rhombohedral perovskite AlBiO$_{3}$, -2% biaxial strain in the (0001) plane
functional: GGA-PBEsol
orientationally averaged effective hole mass (harmonic average): 1.799 m_0
average in-plane normal stress (+ tensile, − compressive): -8.640 GPa

SnCd$_{2}$MgO$_{4}$ [Amm2, no. 38], +2% uniaxial strain along [010], other dimensions held
functional: r²SCAN+D3(BJ)
mean distance to the closest neighbouring atom: 2.055 Å
smallest first-neighbour distance of magnesium: 1.955 Å
longest center-to-vertex distance in the Mg coordination polyhedron: 2.046 Å

Zn$_{4}$ZrSrSi$_{4}$ [P4mm, no. 99]
functional: DFT-LDA
remark: doubtful
electronic density of states near the Fermi level (within about 0.2 eV): 0.302 states/eV per atom

LiBiHfTiO6 [F-43m], at 9 GPa
functional: DFT-LDA
volume per atom: 11 Å³ per atom

Ga$_{2}$InP$_{3}$ [P3m1, no. 156]
functional: PET-OMat-S+D3(BJ) (machine-learned potential)
formation energy: -0.3 eV per atom

NbYO$_{4}$ [Cmmm, no. 65]
functional: LAK
orientationally averaged effective hole mass (harmonic average): 2.287 m_0
isotropic shear modulus μ (Hill approximation): 80.44 GPa
modulus of elasticity (Hill average): 210.1 GPa
polycrystalline Poisson's ratio ν (Hill average): 0.306
longitudinal sound velocity v$_{l}$ (polycrystalline): 7.567 km s⁻¹

WTaAs$_{2}$ [Pmm2, no. 25]
functional: GGA-PBEsol
a-axis length: 3.348 Å
lattice parameter b: 3.397 Å
c-axis lattice parameter: 5.799 Å
ρ: 12.96 g/cm³
mean distance to the closest neighbouring atom: 2.568 Å
smallest first-neighbour distance of tantalum: 2.583 Å

Ge2Sc4Se3Te5 [R3m]
functional: optB88-vdW
electronic density of states near the Fermi level (within about 0.4 eV): 0.824 states/eV per atom

Co$_{5}$PtFeMn [Pmmm, no. 47]
functional: GGA-PBE
ρ: 10.43 g/cm³
mean distance to the closest neighbouring atom: 2.491 Å
a-axis length: 3.618 Å
lattice parameter b: 5.122 Å
c-axis lattice parameter: 5.159 Å
mean Co-site bond distance (CN = 12): 2.560 Å

Cu2InGaO4 [P-6m2]
functional: SevenNet-l3i5+D3(BJ) (machine-learned potential)
isotropic shear modulus μ (Hill approximation): 43.74 GPa
modulus of elasticity (Hill average): 119.5 GPa
single-crystal elastic constant C11: 187.0 GPa
single-crystal elastic constant C12: 93.86 GPa
single-crystal elastic constant C13: 114.4 GPa
single-crystal elastic constant C33: 418.5 GPa

CrYO$_{3}$ [Pnma, no. 62]
functional: r2SCAN meta-GGA
remark: not the ground state
longest center-to-vertex distance in the Y coordination polyhedron: 2.656 Å

NbN [Fm-3m]
functional: GGA-PBE
electronic density of states near the Fermi level (within about 0.2 eV): 0.493 states/eV per atom
mean magnitude of the group velocity on the Fermi surface: 8.340 10⁵ m/s

In2GeSiO7 [Cm], -2% uniaxial strain along [100]
functional: GGA-PBEsol
remark: doubtful
orientationally averaged effective hole mass (harmonic average): 2.041 m_0

CuPb4Se4S4 [R3m]
functional: PBE+D3(BJ)
calculated bandgap: 0.0 eV

Sn$_{3}$MgO$_{4}$ [Cm, no. 8], -1.2% uniaxial strain along [001]
functional: SevenNet-l3i5+D3(BJ) (machine-learned potential)
remark: doubtful: it relaxed to a cell whose proportions differ from the given one's by over 8%
volume per atom: 15 Å³ per atom

SrRuO3 [I4/mcm], +1.5% biaxial strain in the (001) plane
functional: PET-OMat-S (machine-learned potential)
ΔE vs. the undeformed cell: 4.057 meV per atom
average in-plane normal stress (+ tensile, − compressive): 3.377 GPa